{"compound": "monoclinic HfO₂", "system": "point defect Pd_Hf, net spin 1 μB at charge -1 and 0 μB at charge -2, in a metastable form at charge -2", "method": "DD-r²SCAN", "remark": "a lower electronic state was found; such values missed their lab check", "vertical transition energy for radiative electron capture, initial charge state -1 [eV]": 1.63, "E_opt (vertical), electron photoionization to the conduction band from charge -2 [eV]": 3.85}